DFT results

compound; symmetry; system; theory; lowest optical phonon at the zone centre (negative if imaginary) [cm⁻¹]
Co3Al2Ge2; Immm; +0.5% biaxial strain in the (100) plane; r²SCAN; 109.3
BiBr3; C2/m; -; vdW-DF2; 30.98
GaAl3N3P; Cm; biaxial ε∥ = +1.5%, (010) plane; PET-MAD-S 1.6 (machine-learned potential); 160.3
inverse spinel Mg2TiO4; Imma; -; GGA-PBEsol; -49.26